Computed values

* C (carbon) (Fd-3m, cubic), substitutional Be paired with a lattice vacancy, charge -3, spin 1/2, about Cs symmetry, nucleus: C with 3 C at 1.49 to 1.52 Å, with the most spin, mean of 2 alike: DD-PBE0 on HSE06 geometries isotropic ¹³C hyperfine coupling constant 197 MHz, axial component b of the carbon-13 hyperfine tensor (A∥ = a + 2b) 36.1 MHz, atomic spin population (Voronoi partitioning) 0.334 electrons
* 4H-silicon carbide, Au in an interstitial position, 4H polytype, charge 0, spin 1/2, about C1 symmetry, nucleus: C with 3 Si at 1.81 to 1.90 Å and 1 Au at 2.01 Å, 2.43 Å from the atom with the most spin: DD-PBE0 on HSE06 geometries (remark: this charge is never the stable one) isotropic ¹³C hyperfine coupling constant 21.9 MHz, axial component b of the carbon-13 hyperfine tensor (A∥ = a + 2b) 7.34 MHz, atomic spin population (Voronoi partitioning) 0.071 electrons